Simulation summary

When YRu<sub>2</sub>Cu<sub>2</sub>C (#123) is calculated with optPBE-vdW, the DOS near E<sub>F</sub> (about ±0.2 eV) is 0.734 states/eV per atom.
We ran HSE03 on ScTiNi<sub>4</sub> (#216) and found that its DOS near E<sub>F</sub> (about ±0.2 eV) is 0.654 states/eV per atom.
When HfPtSe<sub>2</sub>Te<sub>2</sub> (#6) is calculated with r2SCAN+D3(BJ), the DOS near E<sub>F</sub> (about ±0.2 eV) is 0.119 states/eV per atom.
When ScHfZnIn (P4mm) is calculated with PBEsol, the DOS near E<sub>F</sub> (about ±0.2 eV) is 0.728 states/eV per atom, the average band velocity magnitude at E<sub>F</sub> is 2.469 10⁵ m/s, the Voigt–Reuss–Hill shear modulus is 38.59 GPa, the E<sub>VRH</sub> is 102.0 GPa, the c<sub>11</sub> is 136.3 GPa and the c<sub>12</sub> is 59.50 GPa.
When Ca<sub>2</sub>PtRh<sub>3</sub> (#166) is calculated with LDA, the DOS near E<sub>F</sub> (about ±0.2 eV) is 0.848 states/eV per atom.
When Ti<sub>2</sub>Rh<sub>4</sub>SiGe (#65) ((001) biaxial strain, ε = +1.5%) is calculated with LDA, the DOS near E<sub>F</sub> (about ±0.2 eV) is 0.467 states/eV per atom.
When PtPd (#187) is calculated with r2SCAN, the DOS near E<sub>F</sub> (about ±0.2 eV) is 1.849 states/eV per atom, the average band velocity magnitude at E<sub>F</sub> is 2.959 10⁵ m/s, the intraband plasma frequency ω<sub>p</sub> (isotropic average) is 6.585 eV, the basal-plane Drude plasma energy ħω_p is 7.381 eV, the c-axis Drude plasma frequency is 4.595 eV and the directionally averaged resistivity–mean free path product is 5.116 10⁻¹⁶ Ω m².
When SrAgSi (P63/mmc) (on the lattice of SrCuSi) is calculated with r2SCAN (remark: doubtful: the average over energy may be far from the value at the Fermi level itself, and can even change the other way), the DOS near E<sub>F</sub> (about ±0.2 eV) is 0.449 states/eV per atom.
We ran PBEsol on TaNi2In (Fm-3m) and found that its DOS near E<sub>F</sub> (about ±0.2 eV) is 0.570 states/eV per atom, its average band velocity magnitude at E<sub>F</sub> is 3.606 10⁵ m/s, its Voigt–Reuss–Hill shear modulus is 60.71 GPa, its E<sub>VRH</sub> is 165.1 GPa, its c<sub>11</sub> is 235.2 GPa and its c<sub>12</sub> is 176.5 GPa.
When La<sub>2</sub>TiNbGe<sub>2</sub> (#115) is calculated with HISS, the DOS near E<sub>F</sub> (about ±0.2 eV) is 0.511 states/eV per atom.
We ran AM05 on MnMoN2 (P63/mmc) (remark: not the ground state) and found that its DOS near E<sub>F</sub> (about ±0.2 eV) is 0.705 states/eV per atom, its DOS spin polarization near E<sub>F</sub> is -6.55 % and its largest on-site spin moment is 2.723 Bohr magnetons.
When hexagonal CoNiP (#189) is calculated with HSE06 (remark: doubtful: the k-mesh, or the interpolation on it, may be too coarse), the DOS near E<sub>F</sub> (about ±0.2 eV) is 0.258 states/eV per atom.
We ran WC on KSrNb<sub>2</sub>O<sub>6</sub> (#123) and found that its DOS near E<sub>F</sub> (about ±0.2 eV) is 0.173 states/eV per atom.
We ran r2SCAN-L on Hf<sub>2</sub>TiTe<sub>6</sub> (#164) ((0001) biaxial strain, ε = +2%) and found that its DOS near E<sub>F</sub> (about ±0.2 eV) is 0.294 states/eV per atom.
We ran r2SCAN+SOC on ScZrAl<sub>4</sub> (#216) (lattice parameters set to ScZrGa<sub>4</sub> values) and found that its DOS near E<sub>F</sub> (about ±0.2 eV) is 0.348 states/eV per atom.
We ran r2SCAN+D3(BJ) on Ti<sub>3</sub>Zn<sub>2</sub>Ga (#65) and found that its DOS near E<sub>F</sub> (about ±0.2 eV) is 0.848 states/eV per atom.
When Mo<sub>4</sub>N<sub>3</sub> (#65) is calculated with HSE06, the DOS near E<sub>F</sub> (about ±0.2 eV) is 0.308 states/eV per atom.
When SrGa<sub>3</sub>Al (#107) is calculated with WC, the DOS near E<sub>F</sub> (about ±0.2 eV) is 0.229 states/eV per atom.
We ran BLYP on Ir2Ag5 (C2/m) and found that its DOS near E<sub>F</sub> (about ±0.2 eV) is 0.913 states/eV per atom.
We ran r2SCAN+SOC on RhGa (#221) (lattice parameters set to CoGa values) and found that its DOS near E<sub>F</sub> (about ±0.2 eV) is 0.282 states/eV per atom, its average band velocity magnitude at E<sub>F</sub> is 6.077 10⁵ m/s, its intraband plasma frequency ω<sub>p</sub> (isotropic average) is 5.827 eV and its directionally averaged resistivity–mean free path product is 13.31 10⁻¹⁶ Ω m².
When MgTi<sub>2</sub>C (#166) is calculated with PBEsol, the DOS near E<sub>F</sub> (about ±0.2 eV) is 0.550 states/eV per atom, the average band velocity magnitude at E<sub>F</sub> is 2.568 10⁵ m/s, the intraband plasma frequency ω<sub>p</sub> (isotropic average) is 2.791 eV, the c-axis Drude plasma frequency is 2.439 eV, the directionally averaged resistivity–mean free path product is 21.42 10⁻¹⁶ Ω m² and the in-plane ρ<sub>0</sub> × λ (⊥ c) is 18.88 10⁻¹⁶ Ω m².
We ran LAK on Nb2RuMo2 (I4/mmm) and found that its DOS near E<sub>F</sub> (about ±0.2 eV) is 0.669 states/eV per atom.
We ran LDA on WRu<sub>3</sub>C<sub>4</sub> (#160) (remark: doubtful: it relaxed to a cell whose proportions differ from the given one's by over 8%) and found that its DOS near E<sub>F</sub> (about ±0.2 eV) is 0.437 states/eV per atom.
We ran LDA on SnCdS<sub>2</sub> (#164) (lattice parameters set to SnHgS<sub>2</sub> values) and found that its DOS near E<sub>F</sub> (about ±0.2 eV) is 0.209 states/eV per atom and its average band velocity magnitude at E<sub>F</sub> is 3.819 10⁵ m/s.
When Ca<sub>2</sub>CuSi (#38) is calculated with LDA+SOC, the DOS near E<sub>F</sub> (about ±0.2 eV) is 0.531 states/eV per atom and the average band velocity magnitude at E<sub>F</sub> is 3.813 10⁵ m/s.
We ran MS-B86bl on 2H-NbS<sub>2</sub> (+3% strain along [11-20], no Poisson relaxation) and found that its DOS near E<sub>F</sub> (about ±0.2 eV) is 0.939 states/eV per atom.
We ran LDA on MoCuAl<sub>4</sub> (#139) and found that its DOS near E<sub>F</sub> (about ±0.2 eV) is 0.159 states/eV per atom.
When TiZr<sub>2</sub>Si<sub>2</sub> (#127) (lattice parameters set to TiTa<sub>2</sub>Si<sub>2</sub> values) is calculated with LDA, the DOS near E<sub>F</sub> (about ±0.2 eV) is 0.844 states/eV per atom.
We ran HSE06 on TiAg<sub>2</sub> (#139) and found that its DOS near E<sub>F</sub> (about ±0.2 eV) is 0.339 states/eV per atom, its DOS spin polarization near E<sub>F</sub> is 28.53 % and its largest on-site spin moment is 0.765 Bohr magnetons.
We ran TPSS on NiCu<sub>6</sub>Zn (#123) and found that its DOS near E<sub>F</sub> (about ±0.2 eV) is 0.347 states/eV per atom.
We ran r2SCAN+rVV10 on NbRhCo<sub>4</sub> (#216) and found that its DOS near E<sub>F</sub> (about ±0.2 eV) is 0.981 states/eV per atom, its DOS spin polarization near E<sub>F</sub> is -54.41 % and its largest on-site spin moment is 1.890 Bohr magnetons.
We ran HISS+SOC on La2GaAl2Ge (P-6m2) (+1% biaxial strain in the (0001) plane) and found that its DOS near E<sub>F</sub> (about ±0.2 eV) is 0.349 states/eV per atom, its total energy per atom referenced to zero strain is 2.973 meV atom⁻¹ and its average in-plane stress (tensile positive) is 1.920 GPa.